Calculated properties

PBEsol predicts that ZrRuIn(010) [Cmcm] (11.8 Å thick) has a surface energy of 0.99 J/m2.

HSE06 predicts that SrLaAgIn(110) [F$\bar{4}$3m] (8.2 Å thick) (remark: doubtful: it includes the strain energy of another functional's geometry) has a surface energy of 0.66 J/m2.

PBEsol predicts that the (110) surface of Co3Ga2 [P4/mmm] (4.0 Å film) has a surface energy of 1.92 J/m2.

BEEF-vdW predicts that Ti$_{5}$AlSb$_{2}$(101) [I4/mcm] (9.2 Å thick) (remark: doubtful: it includes the strain energy of another functional's geometry) has a surface energy of 1.63 J/m2.

rev-vdW-DF2 predicts that PtIn$_{5}$(100) [I4/mcm] (10.5 Å thick) (remark: doubtful: it includes the strain energy of another functional's geometry) has a surface energy of 0.64 J/m2.

HISS+SOC predicts that TaNbVW(110) [F$\bar{4}$3m] (6.7 Å thick) (remark: doubtful: it includes the strain energy of another functional's geometry) has a surface energy of 2.89 J/m2.

rMS-RPBEl gives the (100) surface of Mg2LaZn2 [I4/mmm] (8.6 Å film) (remark: doubtful: it includes the strain energy of another functional's geometry) a surface energy of 0.91 J/m2.

r²SCAN+rVV10 gives VMo$_{6}$(10$\bar{1}$1) [R$\bar{3}$m] (11.2 Å thick) a surface energy of 3.67 J/m2.